Simulation summary

clean (110) surface of molybdenum, surface Mo atom (bonded to 10 Mo, and to 2 N of the adsorbate; level with the adsorbate-free surface's top heavy atom; one of 2 alike) beside reacted N2O (split into N2 (on Mo) and O (on Mo)), coverage = 0.89/nm2 / r2SCAN on r2SCAN+rVV10 geometries (remark: other products may be lower) / Bader effective charge of molybdenum in the ground state: 0.34 e / final-state Bader charge of Mo, including the core-hole charge: -0.09 e